With ωB97M-V//r2SCAN+rVV10, we obtain for the etch reaction ZrF4(s) + 4 HCl(g) → ZrCl4(g) + 4 HF(g) of ZrF4 in its bulk form (C2/c) (remark: only r2SCAN+rVV10 has a lab check's verdict) an overall reaction energy per atom removed of 3.50 eV.
With RPBE//r2SCAN+rVV10, we obtain for the reaction Al* + 3 F* + 3 Sn(acac)2(g) → Al vacancy + Al(acac)3(g) + 3 SnF(acac)(g) at a top Al atom (originally bonded to 5 F) on α-AlF3(11-20) (1.39 nm² cell) (remark: r2SCAN+rVV10 missed its lab check on which materials etch) an overall reaction energy per atom removed of 0.33 eV.
Calculations on the reaction Al* + 3 F* + 2 CO(g) → Al vacancy + AlF3(CO)2(g) at a top Al atom (originally bonded to 3 F and 3 O) on F-terminated α-Al2O3(0001) (10.2 F/nm²) (in a rebuilt form of the surface, 1.37 nm² cell) with RPBE//r2SCAN+rVV10 (remark: not checked against measurements; the starting site has a lower form; the surface has many rebuilt forms, and lower ones may exist) yield an overall reaction energy per atom removed of 2.13 eV.
With RPBE//r2SCAN+rVV10, we obtain for the reaction Hf* + 4 F* + 2 NH3(g) → Hf vacancy + HfF2(NH2)2(g) + 2 HF(g) at a top Hf atom (originally bonded to already come out onto the surface, 6.3 Å from its site, and has 6 F) on fluorinated monoclinic HfO2(-111), with 18.3 F per nm² (in a rebuilt form of the surface, 1.31 nm² cell) (remark: r2SCAN+rVV10 missed its lab check on which materials etch; the surface has many rebuilt forms, and lower ones may exist; the surface is metastable, as it has a lower form) an overall reaction energy per atom removed of 3.45 eV.
With HSE06-D3(BJ)//r2SCAN+rVV10, we obtain for the reaction Zr* + 4 F* + 2 C2H6(g) → Zr vacancy + ZrF2(C2H5)2(g) + 2 HF(g) at a top Zr atom (originally bonded to 6 F) on β-ZrF4(-111) (1.80 nm² cell) (remark: r2SCAN+rVV10 missed its lab check on which materials etch) an overall reaction energy per atom removed of 7.21 eV.